CdZn4S5 [I-4m2] / Stillinger-Weber (force field) (remark: without LO-TO splitting) / highest optical phonon frequency at Γ 464 1/cm
orthorhombic As2In3P [#44] / DFT-LDA (remark: without LO-TO splitting) / highest optical phonon frequency at Γ 315 1/cm
trigonal Pb2S2SeSn [#156] / MACE-MPA-0 (machine-learned potential) (remark: without LO-TO splitting) / highest optical phonon frequency at Γ 238 1/cm
cubic GaInPt [#216] / GGA-PBE (remark: without LO-TO splitting) / highest optical phonon frequency at Γ 151 1/cm
trigonal BiInNiZn [#156] / MACE-MPA-0 (machine-learned potential) (remark: without LO-TO splitting) / highest optical phonon frequency at Γ 186 1/cm
orthorhombic B4Mo [#71] / r²SCAN (remark: without LO-TO splitting) / highest optical phonon frequency at Γ 877 1/cm
VRuO4 [P21/c] / SevenNet-0 (machine-learned potential) (remark: without LO-TO splitting) / highest optical phonon frequency at Γ 511 1/cm
monoclinic HfPt2Se6 [#12] / MACE-MPA-0+D3(BJ) (machine-learned potential) (remark: without LO-TO splitting) / highest optical phonon frequency at Γ 218 1/cm
orthorhombic Si4TiV [#22] / PET-MAD-S 1.6 (machine-learned potential) (remark: without LO-TO splitting) / highest optical phonon frequency at Γ 461 1/cm
trigonal CuO2Zn [#156] / GGA-PBEsol (remark: without LO-TO splitting) / highest optical phonon frequency at Γ 485 1/cm
tetragonal ordered Ga0.8Al0.2P [#82] / PET-OMAD-S (machine-learned potential) (remark: without LO-TO splitting) / highest optical phonon frequency at Γ 420 1/cm
trigonal C3GeSi3Sn [#156] / PET-OMat-S (machine-learned potential) (remark: without LO-TO splitting) / highest optical phonon frequency at Γ 766 1/cm